{"compound": "BaAu2SiS3Se", "space_group": "P1", "system": "P1 order with 40% unlike pairs", "method": "PBEsol", "E − E(P1 order, 50% unlike pairs) [meV/atom]": -1.131}